Simulation summary

Hf2Si2O5N2 (amorphous), reaction Si-O + H2 → Si-H + H-O of one molecule with one Si-O bond, at one 1.59 Å bond picked as typical, with the attacked Si bonded to 2 O and 2 N, and the leaving O to 1 Si and 1 Hf at an angle of 171° to the bond, before the molecule comes; r2SCAN+rVV10 (remark: a learned potential made the glass); Bader charge of the attacked Si: 3.18 e; Bader charge of the leaving O: -1.51 e
an extra Cd atom in amorphous Si3N4, charge +1, mean over cells' lowest sites; r2SCAN meta-GGA (remark: this method missed its lab check; a learned potential made the glass; the guest binds to a flaw of the glass in some cells; charge or spin leaves the guest in some cells); distance from Cd to its nearest atom: 2.22 Å
Si on C's site near the interface of SiO2 on 4H-SiC(1-100), 0.7 Å into the 4H-SiC from interface 1, at a site bonded to 4 Si, Fermi level at the VBM of 4H-SiC, against Si and graphite; HISS (remark: one site in one model; includes a wider rearrangement of the stack; not checked against measurements); formation energy (charge +4): 2.02 eV; formation energy (charge +3): 1.85 eV; formation energy (charge +2): 1.77 eV; formation energy (charge +1): 2.71 eV
B4 zinc oxide, Na–Na defect pair (Na_Zn–Na_Zn), charge -1, spin 1/2, about Cs symmetry, nucleus: Zn with 4 O at 1.92 to 1.99 Å, 3.08 Å from the atom with the most spin; DD-PBE0 on HSE06 geometries (remark: the isotropic part lacks core polarization); isotropic ⁶⁷Zn hyperfine coupling a: -2.91 MHz; axial ⁶⁷Zn hyperfine coupling b (A∥ = a + 2b): -0.13 MHz
In-Ga-Zn oxide (amorphous, 1:1:2 metal atomic ratio), Zn atom (bonded to 4 O at 1.89 to 2.14 Å), quenched, defect-free, sample ID 8; r2SCAN with semicore states (remark: such values missed their lab check; a learned potential made the glass); quadrupole coupling C_Q of ⁶⁷Zn: 28.4 MHz
cubic yttrium oxide, vacancy-assisted diffusion of substitutional La on Y sites, path: the lowest for long-range travel, charge -3; r2SCAN meta-GGA (remark: a rival form or path lies close; not checked against measurements); migration volume (positive if pressure raises the barrier): -0.8 Å³; slope of the migration barrier with tensile biaxial strain in the (001) plane (minimum over orientations): -132 meV/%; slope of the migration barrier with tensile biaxial strain in the (001) plane (maximum over orientations): 142 meV/%; slope of the migration barrier with tensile strain under uniaxial stress along [110] (minimum over orientations): -144 meV/%; slope of the migration barrier with tensile strain under uniaxial stress along [110] (maximum over orientations): 92 meV/%
a-Ga2O3, O atom (bonded to 3 Ga at 1.86 to 1.93 Å) (the 3rd highest in coupling of 3 such), quenched, defect-free, sample ID 5; r2SCAN with semicore states (remark: such values missed their lab check; a learned potential made the glass); quadrupole coupling C_Q of ¹⁷O: 4.69 MHz
surface reaction AlHF* → AlF* + H* on aluminum-terminated D023-ZrAl3(110); RPBE//rev-vdW-DF2; activation barrier from the adsorbed reactant: 0.27 eV